Computed values

Task: estimate the r2SCAN+D3(BJ)-ATM result for Mg4Pd2Ag3 (space group P-3m1).
Answer: cell volume per atom 16.7 Å³ per atom

Q: What does HISS give for CsFeI₂Br (space group C2/m) (remark: doubtful: it relaxed to a cell whose proportions differ from the given one's by over 8%)?
A: The cell volume per atom is 44.6 Å³ per atom.

Task: estimate the BEEF-vdW result for Cu₄SiGeTe₆ (space group Cm).
Answer: cell volume per atom 28.0 Å³ per atom

Q: What does r2SCAN+SOC give for Nb₂V₃W₃ intermetallic (space group Cmmm)?
A: The cell volume per atom is 15.4 Å³ per atom.